Simulation summary

Task: estimate the HISS result for interstitial N in 4H-SiC (space group P63mc) (net spin 1 μB at charge +2 and 0 μB at charge +1) (remark: such barriers missed their lab check, and real ones can be far lower).
Answer: classical capture barrier from the configuration-coordinate curves (hole capture at charge +1) 0.05 eV and Marcus capture barrier (hole capture at charge +1) 0.05 eV